When cubic Mg₄Ta₆O₁₉ [I23] is calculated with the Bethe-Salpeter equation (on r2SCAN's bands, from G0W0's gap), the calculated photon energy of the first bright exciton (counted from G0W0's gap) is 4.36 eV.
We ran the Bethe-Salpeter equation (on r2SCAN's bands, from G0W0's gap) on orthorhombic PrBO₃ (remark: 4f levels left out) and found that its calculated photon energy of the first bright exciton (counted from G0W0's gap) is 6.81 eV.
When Li3BO3 [P21/c] is calculated with the Bethe-Salpeter equation (on r2SCAN's bands, from G0W0's gap), the calculated photon energy of the first bright exciton (counted from G0W0's gap) is 8.37 eV.
When orthorhombic MgZnSnO₄ [Imma] is calculated with the Bethe-Salpeter equation (on r2SCAN's bands, from G0W0's gap), the calculated photon energy of the first bright exciton (counted from G0W0's gap) is 4.45 eV.
When cubic Ca₄Ta₆O₁₉ [I23] is calculated with the Bethe-Salpeter equation (on r2SCAN's bands, from G0W0's gap), the calculated photon energy of the first bright exciton (counted from G0W0's gap) is 4.43 eV.
We ran the Bethe-Salpeter equation (on r2SCAN's bands, from G0W0's gap) on orthorhombic Ba₃GeO₄ [Pmn2₁] and found that its calculated photon energy of the first bright exciton (counted from G0W0's gap) is 3.54 eV.